Simulation summary

Formula  Space group  Theory  Result  measured
wurtzite ZnSe  P6_3mc  a calculation of effective masses (r2SCAN on HSE06's structure, without spin-orbit coupling)  smallest principal effective mass of holes 0.89 m_e; hole effective mass in the heaviest direction 1.33 m_e; vertical energy spacing from the valence band edge to the next band below 0.00 eV; smallest vertical gap to the next band up among states near the conduction band edge 0.87 eV; closest approach in energy of the top valence band to the next lower band around the VBM 0.00 eV; direction-averaged effective mass of electrons or holes, whichever is heavier (r2SCAN) 1.00 m_e  ZnSe (phase not stated): hole mass = 0.6 m_e (300 K, zincblende and wurtzite not distinguished)
SbSCl  Pnma  a calculation of effective masses (r2SCAN on HSE06+D3's structure, without spin-orbit coupling)  smallest principal effective mass of holes 0.45 m_e; hole effective mass in the heaviest direction 1.17 m_e; vertical energy spacing from the valence band edge to the next band below 0.72 eV; smallest vertical gap to the next band up among states near the conduction band edge 0.30 eV; closest approach in energy of the top valence band to the next lower band around the VBM 0.45 eV  -